Computed values

compound & case & functional & remark & result \\
\hline
non-crystalline In–Ga–Zn oxide with [In]:[Ga]:[Zn] = 4:2:3 & Zn atom (neighbours O at 1.87, 1.97, 2.03 and 2.05 Å; nearest metal Zn at 2.76 Å), no defects, quench #2 & r²SCAN ΔSCF & not checked against measurements; a learned potential made the glass & Zn 2p core-level binding energy shift relative to the Zn average in the defect-free film 0.08 eV \\
Si & Zn$_\text{Si}$-Ga$_\text{Si}$ pair, charge -1, atom: Zn with 3 Si at 2.32 Å and 1 Ga at 2.88 Å, part of the defect & HSE06 ΔSCF on r²SCAN geometries & such values missed their lab check, which had only other elements; one k-point can split like atoms by about 0.3 eV & Zn 2p core-level shift with respect to Zn_Si in the -2 charge state 1.04 eV \\
In-Zn-O in the amorphous phase (In:Zn at. ratio 1:1) & Zn atom (neighbours O at 1.90, 1.95 and 2.00 Å; H at 1.69 Å; nearest metal In at 3.06 Å; 1.69 Å from the defect) at interstitial H (charge -1; as H on metal; nearest metals Zn at 1.7 Å, In at 1.8 Å, Zn at 2.5 Å, In at 2.8 Å and Zn at 3.3 Å) & LAK ΔSCF on r²SCAN geometries & not checked against measurements; a learned potential made the glass; usually not the lowest form at this charge; without the cell's charged background, about 0.2 eV higher per unit of positive charge & Zn 2p core-level binding energy shift relative to the Zn average in the defect-free film -0.20 eV \\
amorphous-phase InGaZnO$_4$ & Zn atom (neighbours O at 1.86, 2.01, 2.03 and 2.12 Å; nearest metal Ga at 2.77 Å), no defects, quench #1 & LAK ΔSCF on r²SCAN geometries & not checked against measurements; a learned potential made the glass & Zn 2p core-level binding energy shift relative to the Zn average in the defect-free film 0.65 eV \\